Calculated properties

Crystal  Space group  Case  Method  Result  expt.
Ag4 Mg1 Sc3  Im-3m  -  PET-MAD-S 1.6 (machine-learned potential)  modulus of rigidity (Hill average) 29.58 GPa; E<sub>Hill</sub> 78.24 GPa; highest Γ-point phonon frequency of the simulation cell 215.2 cm^-1; enthalpy of mixing ΔH<sub>mix</sub> from the Pm-3m end members ScAg and MgAg 33.77 meV atom⁻¹; isotropic Poisson ratio (VRH) 0.323; polycrystalline longitudinal sound velocity 4.264 km/s  -
(0001)-oriented layered hexagonal aluminum nitride surface  P6<sub>3</sub>/mmc  slab thickness = 10.4 Å  PBE  E<sub>vac</sub> − E<sub>CBM</sub> 2.1 eV  AlN (phase not stated): electron affinity 1.9 eV (clean surface, approximate)